DFT results

Fm-3m Al(110)/P2<sub>1</sub>/c LaTaO<sub>4</sub>(100) contact by r2SCAN+rVV10 with HSE06 band edges (remark: this method failed a lab check: a barrier's change between two metals on one substrate) → electron barrier 0.226 eV, hole barrier 4.77 eV